DFT results

formula & symmetry & system & functional & remark & result \\
\hline
InAl3P4 & P-43m & Ce on In's site, an ordered alloy, with the pure elements as reservoirs & rev-vdW-DF2 with HSE06 band edges & not checked against measurements & E$_{form}$ (E$_F$ at midgap) 0.29 eV; lowest-formation-energy charge state at midgap 0.00 e \\
Σ13 (431)[-111] symmetric tilt grain boundary in bcc Mo & - & uniaxial strain along the GB normal at 0 K with no lateral strain, 40-site bicrystal supercell, shortest dimension 2.7 Å, 13 Å between GBs, E$_{cut}$ = 450 eV, zero strain at the clean bicrystal length, positive in tension & DFT (PBEsol) & not fully relaxed & tensile stress at 15% strain 17.9 GPa \\
zinc-blende GaAs & F-43m & vacancy of Ga next to interstitial H, in its lowest form at each charge & HSE06 hybrid DFT & - & lowest diagonal component of the elastic dipole tensor in its principal axes, for charge state -1 and a Fermi level at the valence band edge (positive if it swells the crystal) -5.7 eV; elastic dipole tensor, middle principal component, q = -1, E$_F$ at VBM, positive if the defect expands the lattice -1.8 eV; P$_1$ in the -1 charge state for E$_F$ = E$_v$ (elastic dipole principal values ordered P$_1$ ≥ P$_2$ ≥ P$_3$, positive for dilatation of the crystal) -0.7 eV \\
antimony tritelluride (Sb$_2$Te$_3$) & - & recoiling Te atom, Bi2Te3-type, 3 Sb nearest neighbours, 140 atoms, 0 K, lattice fixed at r2SCAN+rVV10, PKA launched about 3° off [000$\bar{1}$], 121° away from a bonded neighbour, passing 2.2 Å from the Sb atom lying 4.8 Å ahead, one run with an 10.9 eV PKA & r2SCAN meta-GGA & not checked against measurements & max. PE over trajectory frames (perfect lattice taken as zero) 9.00 eV \\
vanadium aluminium carbide (V$_2$AlC) & P6$_3$/mmc, No. 194 & Ca-on-vanadium substitution & optB86b-vdW on r2SCAN geometries & not checked against measurements & defect formation energy of dissolved Ca, chemical potentials fixed by bulk Ca and bulk V 3.24 eV \\
Si(100)-2×1 with the dangling bond of every dimer atom saturated by one Cl & - & etch step Cl2(g) → Cl (held as an anion, near the surface but with no covalent bond to it) + Cl (on the site's neighbour Si and the site's own Si), with the surface's Si-Si (the named bond) parted (the first reaction of Cl2 near the Si-Si back bond of (*Ge)(*Si)SiCl2; once the site has reacted with 1 Cl2; Ge in place of one of the site's Si neighbours), supercell cross-section 1.18 nm² & r2SCAN+rVV10 & includes the strain of a crowded layer; its k-points omit Γ, so the gap may be too wide & pre-reaction highest occupied energy level of the slab with respect to vacuum -6.11 eV; position of the slab's lowest empty level prior to reaction, with the vacuum level set to zero -4.62 eV \\
hexagonal gallium(III) nitride & - & Os-on-Ga substitution, charge 0, spin 1/2, about Cs symmetry, nucleus: Ga with 4 N at 1.93 to 1.95 Å, 3.13 Å from the atom with the most spin, mean of 2 alike & DD-PBE0 on HSE06 geometries & the sign means little, as η is near 1 & ⁶⁹Ga nuclear quadrupole coupling eQV_zz/h -6.12 MHz \\
SnSSe/SnSe$_2$ heterobilayer (SnSSe on top, ordered S-Sn-Se from the bottom) at the midpoint between the AbC AcB and AbC BaC stackings & - & stacking listed bottom to top, anions in uppercase, layers strained to a common in-plane lattice constant & rev-vdW-DF2 & not checked against measurements; sensitive to the choice of valence shells & E − E(AbC AcB) 20.50 meV per unit cell; interlayer distance between facing atomic planes 3.042 Å \\
gaseous SbH2(NiPr2)⁻ & - & doublet, anion of: (diisopropylamido)dihydridoantimony & ωB97X-D3(BJ) & the ion is at best metastable & distance from the Sb centre to the nearest ligand H atom 1.721 Å; longest Sb–H distance from the central atom to a ligand 1.801 Å; internuclear separation R(Sb–N) 2.435 Å; H–Sb–H interatomic angle 86 degrees; minimum H-Sb-N angle 82 degrees; largest angle subtended at Sb by H and N 136 degrees \\
aqueous cleavage of the Si-O bond of Si(C(CH3)3)(CH3)2-OSiH3 (a cluster model of a silylated oxide or low-k film) by H3PO4 & - & adduct-free direct pathway, 1 M etchant, 3 added explicit waters & ωB97M-V/C-PCM//B3LYP-D4 & this method missed its lab check & ΔG(separated reactants → reactant complex) at 25 °C 31.9 kJ mol⁻¹; transition-state free energy relative to infinitely separated reactants at 25 °C (new Si–O bond forms as old Si–O bond breaks, with 3 H transfers) 136.5 kJ mol⁻¹; ΔG$_{PC}$ relative to isolated reactants (T = 25 °C) 17.4 kJ mol⁻¹ \\
bare tetragonal SrTiO3(001), TiO2-ended & - & ordered monolayer of the phosphonic acid C8H19O3P (R-PO(OH)2 → RPO3H* + H*, R = octyl, H* on a surface anion), 2-molecule cell, 2.2 molecules/nm² & rev-vdW-DF2 & - & total number of gauche linkages in the tails 0 per cell; average number of bonds formed with the substrate 2 per molecule; mean bonding distance between oxygen in the molecule and titanium in the surface 1.98 Å \\
the reaction Rh(hfac)(CO)2* → Rh(CO)2* + hfac* on Rh(211) precovered with 5.6 Al per nm² & - & 1.78 nm² cell, hfac: hexafluoroacetylacetonate & harmonic transition-state theory on r2SCAN+rVV10//rev-vdW-DF2 & the same calculation in rev-vdW-DF2 missed its lab check on clean surfaces' barriers; it may split as it lands; the slab's lower magnetic state isn't used; may be too fast, as any rise to the separated fragments isn't counted; DFT didn't follow the whole path & base-10 logarithm of the forward reaction rate constant in s⁻¹ at 200 °C -7.6; base-10 logarithm of the forward reaction rate constant in s⁻¹ at 300 °C -4.0; base-10 logarithm of the forward reaction rate constant in s⁻¹ at 400 °C -1.4 \\
4H-carborundum & - & Au-on-Si substitution, 4H polytype, charge -1, spin 1, on the hexagonal site of Si, about Cs symmetry, nucleus: C with 3 Si at 1.82 to 1.85 Å and 1 Au at 2.13 Å, 2.13 Å from the atom with the most spin & PBEsol on HSE06 geometries & the ground state is unsure & isotropic ¹³C hyperfine coupling constant 10.8 MHz; anisotropic ¹³C HFC A$_{aniso}$ (A∥ = A$_{iso}$ + 2A_aniso) 11.3 MHz; atomic spin population (Voronoi partitioning) 0.275 electrons \\
Si$_4$O$_5$N$_2$ (amorphous) & - & reaction Si-N + H2 → Si-H + H-N of one molecule with one Si-N bond, one representative 1.71 Å bond, attacked Si coordinated by 1 O and 3 N, leaving N by 3 Si at 113° and 119° to that bond & rev-vdW-DF2 on r2SCAN+rVV10 geometries & barely checked against measurements; a learned potential made the glass; probably about 0.2 eV too low, to judge by coupled cluster on molecules; the attacked bond doesn't fully break & transition-state energy relative to the gas-phase molecule and pristine glass 2.57 eV; E$_{TS}$ − E(lowest state of the molecule beside the bond) 2.62 eV \\
N at the Cu/rock-salt TaN coincidence interface (Cu(111) ∥ TaN(111), Ta-terminated) & - & one solute atom per 0.72 nm², with TaN strained -2.3% and -2.3% to fit a 13:9 surface-cell match at 13.9° rotation & r2SCAN meta-GGA & not checked against measurements; an idealized interface, with no sites tried inside the TaN; the partner has distorted; the conductor would break within itself first & E$_{seg}$^FS, interstitial solute from bulk Cu to the TaN fracture surface (negative = bound) -5.05 eV \\
first intermediate in the aqueous cleavage of the Si-P bond of SiF3-PH2 (a cluster model of phosphorus-doped silicon) by HF & - & 3 further explicit waters, etchant at 1 mol/L, associative path; at this point: adduct & ωB97M-V/SMD//B3LYP-D4 & - & Si(central)–P(leaving) Wiberg index 0.90; net atomic charge of the silicon centre from intrinsic atomic orbitals 1.78 e; q$_{IAO}$(leaving P) -0.21 e \\
an extra Rh atom in amorphous MgSiO3 & - & charge +1, Fermi level at mid-gap, mean over cells' lowest sites & DD-PBE0 on r2SCAN geometries & not checked against measurements; a learned potential made the glass; the glass settled further in some cells & solution energy relative to a free Rh atom -2.59 eV \\
P-substituted AlN (P63mc, N-site dopant fraction 2.78%, dopant concentration 1.3×10²¹ cm⁻³) & - & periodic charge-neutral doping, pristine r2SCAN lattice constants, SOC not included & HSE06 on r2SCAN geometries & not checked against measurements; the valence band edge is ill-defined & theoretical mean energy of the lowest P p level in the gap (above the valence band edge) 0.27 eV; theoretical bottom of the lowest P p level in the gap (above the valence band edge) 0.27 eV; theoretical top of the lowest P p level in the gap (above the valence band edge) 0.27 eV; filling of the lowest P p level in the gap 100 %; share on P of the lowest P p level in the gap 40 % \\
hafnon (hafnium orthosilicate) & - & vacancy-F pair ($\mathrm{V_{O}}$–$\mathrm{F_{O}}$), charge 0, spin 1/2, about Cs symmetry, nucleus: Si with 2 O at 1.69 Å, with the most spin & PBEsol on HSE06 geometries & this charge is never the stable one & atomic spin population (Voronoi partitioning) 0.383 electrons \\
scandium trialuminide (Al$_3$Sc) & Pm$\bar{3}$m, No. 221 & free-standing 1.3 nm thick (110) film, 9-atomic-layer slab, Al termination on both surfaces, ordered N overlayer adsorbed on the upper one at a coverage of 4.2 atoms/nm², 300 K, current ∥ [1$\bar{1}$0] & PBEsol on rescaled r2SCAN geometries & not checked against measurements & ballistic conductance per width G/W at -0.2 eV relative to the Fermi level 4.28 G₀/nm; ballistic conductance per width G/W at -0.1 eV relative to the Fermi level 4.68 G₀/nm; ballistic conductance per width G/W at +0.1 eV relative to the Fermi level 4.94 G₀/nm; ballistic conductance per width G/W at +0.2 eV relative to the Fermi level 4.95 G₀/nm \\
adsorbed CHOH on Ir(211) with preadsorbed F at 12.8 atoms/nm² & - & cell cross-section 1.09 nm^2 & RPBE//rev-vdW-DF2 & the same calculation in rev-vdW-DF2 missed its lab check on clean surfaces & reaction energy to form it from the gases CH$_4$, H$_2$O and H$_2$ 0.95 eV; shift in adsorption energy vs. the clean surface (positive if weaker) -0.15 eV \\
iridium monosilicide (IrSi) & Pnma, No. 62 & Ar trapped at a vacancy of Ir, Ar surrounded by 1 Ir and 5 Si, with matrix Si pushed off the regular sites & r2SCAN meta-GGA & not checked against measurements; the small cell strains the interstitial, raising its energy & ZPE-uncorrected E$_{bind}$(Ar_i–vacancy) with attraction taken as positive 2.16 eV; E$_b$ of interstitial Ar to the vacancy (with ZPE, E$_b$ > 0 for attraction) 2.16 eV \\
indium(III) phosphide (InP) & F$\bar{4}$3m, No. 216 & Cd on In's site at the In core of the 90° Shockley partial, Burgers vector 1/6⟨112⟩, line along ⟨110⟩, glide plane (111), core structure: glide set, with the double-period reconstruction, one defect per 16.7 Å of line & r2SCAN meta-GGA & - & shortest interatomic distance from Cd in the bulk crystal (charge state -1) 2.56 Å; Löwdin atomic charge on Cd in the bulk (q = -1) 1.30 e \\
a-InGaZnO (In:Ga:Zn = 1:4:1) & - & O atom (bonded to 1 In and 2 Ga; 2.63 Å from the defect) at an O vacancy holding one H (charge -1; as H on metal; the missing O was bonded to 1 In, 1 Ga and 1 Zn; nearest metals Ga at 1.5 Å, In at 1.8 Å, Zn at 2.3 Å, In at 3.4 Å and Ga at 3.6 Å) & r2SCAN meta-GGA & such values missed their lab check; a learned potential made the glass; metals trap two of the electrons, and in HSE06 such forms are almost never as stable as charge +1 & C_Q (e²qQ/h) of ¹⁷O 4.67 MHz; asymmetry parameter η of the electric field gradient tensor 0.38 \\
RuF5* + Al* → RuF4* + AlF* step on Al-terminated RuAl(100) bearing an Al precoverage of 14.9 atoms per nm² & - & in-plane cell area 1.07 nm² & RPBE//rev-vdW-DF2 & the surface itself rearranges; the layer is metastable; the clean surface's value is doubtful; the barrier may be too low, as DFT didn't follow the whole path; further bonds break past the saddle & ΔE$_{TS}$ relative to the clean surface (gas-phase reference for both) 0.82 eV \\
F at the Σ7 (0001) twist GB in hcp Ru & - & 1.33 nm² per solute atom & r2SCAN meta-GGA & this method missed its lab check & energy change on moving the solute from a substitutional site in bulk Ru to the most stable segregation site -1.61 eV \\
perovskite cell of 8 BaTiO$_3$ units with co-substitution of 1 Ba by La and 1 Ti by Sc & - & 1 SQS cell, unstressed, sp. gr. R3m, a$_{pc}$ ≤ b$_{pc}$ ≤ c$_{pc}$ & DFT (PBEsol) & not checked against measurements & cell parameter a 3.994 Å; unit-cell edge length b 3.994 Å; c 3.994 Å; unit-cell volume per formula unit (V/Z) 63.71 Å^3; mean angle subtended at a shared anion by adjacent octahedral cations 172.3 degrees; maximum deviation of the cell angles from 90° 0.2 degrees \\
MgZnSe$_2$ & P$\bar{4}$m2, No. 115 & B-on-Zn substitution, ordered alloy, elemental reference states for all atomic chemical potentials & r2SCAN+rVV10 with HSE06 band edges & not checked against measurements & E$_{form}$ (E$_F$ at midgap) 2.58 eV; lowest-formation-energy charge state at midgap 1 e \\
a-Ga$_2$O$_3$ & - & Ga atom (bonded to 5 O at 1.88 to 1.92 Å), undefected host, quenched structure no. 5 & HSE06 on r2SCAN geometries & such values missed their lab check; a learned potential made the glass & ⁷¹Ga C_Q 14.0 MHz \\
solid Sm(hfac)3(C3H4N2)2 (C3H4N2 has SMILES c1cn[nH]c1) & - & molecular solid, space group: P21/c, formula units per primitive cell: 4 & rev-vdW-DF2 & - & average Sm–O bond length 2.410 Å; average Sm–N bond length 2.543 Å; shortest intermolecular d(F···C) 2.89 Å; shortest intermolecular d(F···H) 2.42 Å; shortest intermolecular d(F···N) 2.96 Å; shortest intermolecular d(Sm···F) 4.07 Å \\
clean m-ZrO$_2$($\bar{1}$11) & - & Si atom (bonded to 3 Cl and Si, and to O of the surface) of intact adsorbed Si2Cl6, surface coverage 0.75 nm⁻² & HSE06 ΔSCF on r2SCAN+rVV10 geometries & its lab check passed, but had no case like this; at best metastable, as a reacted form is lower & binding energy E$_b$ of the silicon 2p3/2 level with respect to the vacuum level of the surface without adsorbates (calibrated to one measured line) 107.72 eV \\
single adatom of W on Al(111) with one quarter of its top-layer sites taken by Sn & - & - & RPBE & the same calculation in r2SCAN+rVV10 missed its lab check on metal adatoms; the adatom is metastable, as it's lower once it enters or rearranges the surface; the adatom is partly embedded, or the surface buckles under it; the added element's arrangement is assumed & adsorption energy referenced to the isolated gas-phase atom (negative if bound) -5.307 eV \\